Compound; Space group; Theory; DOS within ~0.2 eV of EF [states/eV per atom]
Cd3MgO4; Pmmm; LDA; 0.089